| Formula | Case | Theory | Remark | Result |
|---|---|---|---|---|
| amorphous gallium-zinc oxide (5:1 Ga:Zn) | H atom (neighbours Zn at 1.83 Å (which has 4 O); nearest O at 2.27 and 2.40 Å) with the most spin in its sphere at interstitial H (charge 0; as H on metal; nearest metals Zn at 1.8 Å, Zn at 2.3 Å, Ga at 2.5 Å, Ga at 2.9 Å and Ga at 3.1 Å) | r2SCAN | a learned potential made the glass; this form is never the stable one in HSE06 | ¹H Fermi contact hyperfine coupling 1167 MHz; smallest-magnitude principal value of the ¹H hyperfine tensor 1164 MHz; principal ¹H hyperfine coupling constant of intermediate magnitude 1168 MHz; largest-magnitude eigenvalue of the ¹H hyperfine matrix 1170 MHz |
| gas-phase reaction SiF3(NEt2) → SiF3 + NEt2 | - | CCSD(T)//PBE0-D3(BJ) | not checked against measurements | bond-breaking enthalpy at 298 K 443.6 kJ mol⁻¹ |